DFT results

Cs3Na6SbAs2O12 in I222 was studied in M05-2X, where its calculated band-gap energy equals 7.79 eV.